First-principles data

Calculations on the reaction CHNH* → CH* + NH* on Si/Ti-terminated C54-TiSi2(131) (axes a < b < c) with rev-vdW-DF2 yield a length of the breaking C-N bond in the transition state of 2.12 Å, a TS imaginary mode frequency with a frozen slab (absolute value) of 424 cm⁻¹, a total net Bader charge of the adsorbed species in the TS geometry of -2.21 e and a ZPE correction to Ea,fwd of -0.13 eV. Calculations on an O atom (bonded to 3 In; 3.32 Å from the defect) at an O vacancy holding one H (charge +1; as H on metal; the missing O was bonded to 3 In; nearest metals In at 1.6 Å, In at 2.2 Å, In at 2.4 Å, In at 3.1 Å and In at 3.8 Å) in amorphous In2O3 with HSE06 on r2SCAN geometries (remark: such values missed their lab check; a learned potential made the glass; includes a lasting rearrangement of the glass) yield an electric quadrupole coupling constant C_Q of the O-17 nucleus of 5.55 MHz. Calculations on the gas-phase reaction CH3CHCHC(CH3)O → CH3C(O)CHCHCH2 + H with ωB97M-V//PBE0-D3(BJ) (remark: not checked against measurements) yield a ΔrH(298 K) of 352.6 kJ/mol. Calculations on an excess Cu atom in non-crystalline As2Se3 (charge +1, mean over cells) with r2SCAN+rVV10 on r2SCAN geometries (remark: the same calculation in r2SCAN missed its lab check; a learned potential made the glass; the guest binds to a flaw of the glass in some cells) yield a ΔE‡ for 10 Å migration from the lowest-energy site of 0.79 eV. With transition-state theory on rev-vdW-DF2//r2SCAN+rVV10, we obtain for (cyclopentadienyl)trimethoxohafnium adsorbed on a full inhibitor layer of butanethiol (bound by BuSH → C4H9* + S* + ½ H2; 2.7 per nm²) on clean W(110) (1.48 nm² cell) (remark: not checked against measurements; with estimated vibrations) an activation energy for molecular desorption from the Arrhenius equation at 250 °C of 0.64 eV, a log10(k_des/s⁻¹) for molecular desorption at 150 °C of 10.6, a log10(k_des/s⁻¹) for molecular desorption at 250 °C of 12.1 and a log10(k_des/s⁻¹) for molecular desorption at 350 °C of 13.1. Calculations on an unsupported 6-cation-layer HfO2 (-111) slab cleaved from the monoclinic P21/c phase (bare, doped with 2 In for Hf and 1 O vacancy per 44 Å² cell, dopants in the second cation layer) with r2SCAN on r2SCAN+rVV10 geometries (remark: not checked against measurements) yield a solution energy (taking up bixbyite In2O3 and giving off monoclinic HfO2) of 0.989 eV per In and a dopant-induced shift in the vacuum-level step ΔE_vac (dopant side minus far side) of 0.08 eV. With PBEsol ΔSCF on r2SCAN geometries, we obtain for Be on Si's site in alpha-quartz SiO2 [P3221] (charge -2, atom: O with 1 Si at 1.55 Å and 1 Be at 1.64 Å, 1.6 Å from the defect) (remark: such values missed their lab check) a change in oxygen 1s binding energy from its perfect-crystal value of -4.23 eV. Calculations on the Cl dopant at the O site of amorphous In-Ga-O with cation ratio In:Ga = 1:1 (at an O site originally bonded to Ga at 2.02 Å, In at 2.09 Å, In at 2.17 Å, In at 2.33 Å) with HSE06 (remark: a learned potential made the glass; not checked against measurements; one site in one model) yield a reaction energy ΔE for V_O (charge 0) + ½Cl2 → filled site (charge +1) with EF at the conduction band minimum (negative if favourable) of -0.72 eV and a reaction energy ΔE for V_O (charge +2) + ½Cl2 → filled site (charge +1) with EF at the conduction band minimum (negative if favourable) of -2.18 eV. With r2SCAN + Boltzmann transport, we obtain for D022 Al3Ti(112) under a thin melt-quenched SiO2 layer (layer of 38 atoms per nm², mean of 2 samples, 110 Å² surface cell) (remark: this method missed its lab check on pure metals; a learned potential made the layer) a fraction of drift momentum lost in surface scattering, 1 - p (0 if specular) of 0.917, a Δρ·d per surface, thick-film limit, averaged over current directions of 23.16 μΩ cm nm, a (ρ − ρ_bulk)·d per surface of a thick film, current parallel to [11-1] of 27.58 μΩ cm nm and a (ρ − ρ_bulk)·d per surface of a thick film, current parallel to [1-10] of 18.75 μΩ cm nm. Calculations on InGaZnO4 (R3m) with [Ti_Zn] = 7.7×10²⁰ cm⁻³ (6.25% of all Zn sites) (crystal with Ga and Zn in separate layers, periodic array of neutral dopants, at the undoped r2SCAN lattice, no spin-orbit coupling) with r2SCAN (remark: not checked against measurements) yield a mean energy of the third-lowest Ti d level in the conduction band (above the valence band edge) of 4.64 eV, a bottom of the third-lowest Ti d level in the conduction band (above the valence band edge) of 4.50 eV, a top of the third-lowest Ti d level in the conduction band (above the valence band edge) of 4.76 eV, a filling of the third-lowest Ti d level in the conduction band of 0.0 % and a share on Ti of the third-lowest Ti d level in the conduction band of 59 %. With r2SCAN+rVV10, we obtain for a surface Ti atom (bonded to 3 O, and to 2 O of the adsorbate; 0.8 Å above the adsorbate-free surface's top heavy atom) beside reacted O3 (split into O (on Ti) and O2 (on Ti)) on O/TiN(111) (1 ML in bulk-continuation N sites, 1/3 of the O present as OH) (coverage 1.08 per nm²) (remark: an idealized termination; other products may be lower) a length of the shortest titanium–oxygen bond of 1.87 Å, a length of the longest titanium–oxygen bond of 2.14 Å, a length of the shortest titanium–oxygen bond to the adsorbate of 1.81 Å and a longest Ti–O bond length to the adsorbate of 1.84 Å. With ωB97M-V/SMD//B3LYP-D4, we obtain for the 1st intermediate of aq. Si-Ge cleavage by HF (SiH2(GeH3)-GeH3, cluster model for SiGe) (3 further explicit waters, etchant at 1 mol/L, associative path; at this point: adduct) a Wiberg bond order between the central Si and the leaving Ge of 0.95, an intrinsic atomic orbital (IAO) charge on the Si center of 0.60 e, an IAO charge q(Ge) of the leaving atom of 0.16 e and a Wiberg bond index of the newly formed Si–F bond of 0.30. Calculations on gaseous OsH3 (name: osmium trihydride) with r2SCAN-D4//ωB97X-D3(BJ) (remark: not checked against measurements; a ground state's spin is unsure) yield an electron affinity E(optimized neutral) − E(optimized anion) of 1.05 eV and a vertical detachment energy (VDE) of the anion of 1.86 eV. Calculations on the gas-phase reaction Hf(allyl)(NMe2)3 → Hf(NMe2)3 + allyl with a collision-limit estimate on r2SCAN-D4//PBE0-D3(BJ) (remark: not checked against measurements) yield an upper limit of log10 k∞ (k∞ in s⁻¹) at 200 °C of -9.4, an upper limit of log10 k∞ (k∞ in s⁻¹) at 300 °C of -4.4 and an upper limit of log10 k∞ (k∞ in s⁻¹) at 400 °C of -0.9. Calculations on (Sc, Ta) co-doped monoclinic ZrO2 (P21/c) with 12.5% Sc and 12.5% Ta on the cation sites (stress-free, one quasi-random Zr24Sc4Ta4O64 cell) with r2SCAN+rVV10 yield an average AIM (Bader) charge of Sc of 2.12 e, an average AIM (Bader) charge of Zr of 2.68 e, an average AIM (Bader) charge of Ta of 3.03 e and an average AIM (Bader) charge of O of -1.33 e. Calculations on the etch step (*Ge)2GeF2 + HF(g) → (*Ge)GeF3 + *GeH (HF breaking the Ge-Ge back bond; once the site has reacted with 1 HF) on hydrogen-passivated Ge(100)-2×1 surface with one hydrogen atom on each dimer atom (1.28 nm² cell) with HSE06-D3(BJ)//r2SCAN+rVV10 (remark: not checked against measurements) yield a reactant adsorption energy (negative if bound) of -0.41 eV and an energy change on forming the product from the separated reactants of 0.06 eV. Calculations on perovskite CaTiO3 ((001) film clamped to the lattice of SrMoO3, space group Pmn21, pseudocubic axes a ≤ b) with PBEsol on r2SCAN+rVV10 geometries (remark: this method missed its lab check) yield a high-frequency dielectric constant along a of 5.33, an ε^∞_bb of 5.33 and a high-frequency dielectric constant along c of 5.82. Calculations on cyclo[CH2CH2CH2CHCH2CH2CHCH] adsorbed on Al-terminated θ-CuAl2(001) with rev-vdW-DF2 (remark: this method missed its lab check) yield a reaction energy of formation from gaseous CH4 and gaseous H2 of 6.27 eV. Calculations on an O atom (bonded to 1 Ga and 3 Zn; 2.84 Å from the defect) at an O vacancy holding one H (charge -1; as H on metal; the missing O was bonded to 1 In and 2 Zn; nearest metals Zn at 1.6 Å, Zn at 1.9 Å, In at 2.0 Å, Zn at 3.0 Å and Zn at 3.1 Å) in amorphous mixed oxide of indium, gallium and zinc in the atomic proportions 1:1:2 with LAK on r2SCAN geometries (remark: such values missed their lab check; a learned potential made the glass; it may ionize in a larger cell; metals trap two of the electrons, and in HSE06 such forms are almost never as stable as charge +1; the sign means little, as η is near 1) yield an electric quadrupole coupling constant C_Q of the O-17 nucleus of 1.98 MHz. Calculations on the hydrolysis of the Si–F bond of Si(OH)F2-F in water (3 further explicit waters, in pure water, associative path) with LC-ωPBE-D3(BJ)/SMD//B3LYP-D4 (remark: this method missed its lab check) yield a complexation free energy at 25 °C (reactant complex minus separated reactants) of 9.4 kJ/mol, a ΔG_TS1 relative to the sum of the isolated reactants (Si–O bond making, T = 25 °C) of 27.1 kJ/mol, a free energy of intermediate 1 (adduct) at 25 °C with respect to the separated reactants of 2.9 kJ/mol, a relative Gibbs energy of the adduct INT2 (25 °C, separated reactants as zero) of 6.9 kJ/mol, a Gibbs free energy of TS3 (Si-F bond cleavage) relative to the separated reactants at 25 °C of 31.9 kJ/mol and a G(product complex) − G(separated reactants) at 25 °C of 8.1 kJ/mol. With rev-vdW-DF2, we obtain for the elementary step SiCl4* → SiCl3* + Cl* on the Si-terminated (210) surface of HfSi (cell with b < c < a) (remark: the saddle is mainly another motion than the bond's breaking) a length of the breaking Si-Cl bond in the transition state of 2.08 Å, a TS imaginary mode frequency with a frozen slab (absolute value) of 86 cm⁻¹, a total net Bader charge of the adsorbed species in the TS geometry of -0.36 e and a ZPE correction to Ea,fwd of -0.02 eV. With PBEsol ΔSCF on r2SCAN geometries, we obtain for P on Ge's site next to interstitial H in zinc-blende SiGe [F-43m] (an ordered alloy, charge 0, atom: P with 3 Si at 2.31 Å, part of the defect) (remark: such values missed their lab check, which had only other elements; one k-point can split like atoms by about 0.3 eV) a P 2p XPS chemical shift vs. P on the Ge site (q = +1) of -1.08 eV. Calculations on Ga on Ta's site in Ta [Im-3m] with LAK + defect scattering theory yield a residual resistivity per atomic percent in the dilute limit of 6.51 μΩ cm per at.%. Calculations on As on Si's site next to interstitial O in 4H-SiC [P63mc] (4H polytype, charge 0, spin 1/2, on the quasi-cubic site of Si, about C1 symmetry, nucleus: O with 1 C at 1.38 Å and 2 Si at 1.63 to 2.06 Å, part of the defect, 1.63 Å from the atom with the most spin) with PBEsol on HSE06 geometries (remark: this charge is never the stable one; probably depends on the cell's size) yield a ¹⁷O hyperfine coupling (Axx + Ayy + Azz)/3 of -38.3 MHz, a ¹⁷O anisotropic hfi parameter (A∥ − a)/2 of -0.34 MHz, a quadrupolar coupling constant χ of oxygen-17 of -8.60 MHz and a site spin magnetisation (Voronoi-cell integration) of 0.010 electrons.